DFT results

Compound; Space group; Case; Theory; Result
Cu1 Ga1 Sr1; Pnma; -; r²SCAN; "shear modulus of elasticity 18 GPa; Young's modulus of elasticity 49 GPa"
La2PF2; P-3m1; -; GGA-PBEsol; "volumetric mass density 5.71 g cm⁻³; energy above the convex hull of competing phases 14 meV/atom; N(EF) 0.43 per eV per atom"
O6 Os1 Ti2; P42/mnm; -; r²SCAN; incompressibility 250 GPa
Hf3 N4 Na1; R-3m; -; GGA-PBEsol; formation energy from the elements -1.60 eV per atom
Mg2 N5 Zr3; I4/mmm; -; r²SCAN; incompressibility 225 GPa
B5 O10 Tl1 Zn1; P21/c; -; r²SCAN; atomic volume 9.1 Å^3/atom
N5 Sr2 Zr3; P21/m; -; GGA-PBEsol; "shear modulus of elasticity 119 GPa; Young's modulus of elasticity 284 GPa"
pyroxmangite (MnSiO3); -; (01-1) surface plane; r2SCAN+U; IP 5.84 eV
Al1 Ga1 Na2 Te4; I-42m; -; r2SCAN+rVV10; calculated smallest valence-to-conduction band separation at the same k-point 1.06 eV
Nd9Pt26B10; I4/mmm; -; r²SCAN; atomic volume 16.3 Å^3/atom
(110)-oriented D03 Fe3Si surface; -; slab: large; the study of adsorption in BEEF-vdW (on RPBE's structures); "BEEF-vdW error estimate for E_ads(N) 0.33 eV; BEEF-vdW error estimate for E_ads(O) 0.21 eV; Bayesian error estimate (BEEF-vdW) for the difference in nitrogen and oxygen adsorption energies 0.26 eV"
Sc3InN2; P63/mmc; -; r²SCAN; incompressibility 130 GPa
Hf4Zr5N10; P63/mmc; -; r²SCAN; "shear modulus of elasticity 124 GPa; Young's modulus of elasticity 317 GPa"
ScMoO2; C2/c; -; r2SCAN+U; formation energy from the elements -2.59 eV per atom
N3 O2 P1 Si1 Th1; P21/c; -; r²SCAN; formation energy from the elements -2.10 eV per atom
Ag1 O6 Ta2; Pbcn; -; r²SCAN; formation energy from the elements -2.40 eV per atom
(0001)-oriented B5 Sc1 Tl1 Zr2 surface; R-3m; -; r²SCAN; workfunction 4.42 eV
Ni1 Os3 Rh2 Ta2; P4mm; -; r²SCAN; atomic volume 14.3 Å^3/atom
Al1 Ni5 Si1 Te2; I4mm; -; r²SCAN; incompressibility 114 GPa
Ga1 Pd1 Sn1; F-43m; -; r²SCAN; "shear modulus of elasticity 24 GPa; Young's modulus of elasticity 67 GPa"
Bi1 Hf15 O48 Rh1 Ti7; Cmm2; -; r2SCANh; atomic volume 11.8 Å^3/atom
Ag2 Cl6 Hf1; R-3; -; HSE06+D3; atomic volume 23.8 Å^3/atom
Po1 Ru2 Te3; R-3; -; r2SCAN+rVV10; formation energy from the elements -0.31 eV per atom
(001)-oriented Ba2 C3 surface; C2/m; slab: large; the study of adsorption in HSE06 (starting from r2SCAN's structures); "oxygen adsorption energy calculated with the HSE06 hybrid functional 0.17 eV; sulfur adsorption energy calculated with the HSE06 hybrid functional -1.67 eV; E_ads(O) − E_ads(S) (HSE06) 1.84 eV"
Ba2 Ge2 Mg1 O7; P-421m; -; r2SCAN+rVV10; "volumetric mass density 4.78 g cm⁻³; energy above the convex hull of competing phases -9 meV/atom; cohesive energy 5.51 eV per atom"
Ac2 Ga1 N3; C2/c; -; HSE; calculated bandgap 2.69 eV
LiBeNbO3; P3m1; -; HSE; calculated bandgap 2.91 eV
(11-21)-oriented Fe3 La1 Pt2 surface; P6/mmm; -; r²SCAN; specific surface energy 1.54 J m⁻²
CaGe2O5; P-1; -; HSE; calculated bandgap 5.28 eV
Cu6 Na1 O24 Ta8; Pm-3; -; r²SCAN; "volumetric mass density 8.51 g cm⁻³; energy above the convex hull of competing phases 48 meV/atom; cohesive energy 6.41 eV per atom"
Ta4Si2Te5S3; P1; -; r2SCAN+rVV10; incompressibility 45 GPa
B4 In1 Mo4; Immm; -; r²SCAN; net spin moment 0.00 Bohr magnetons per atom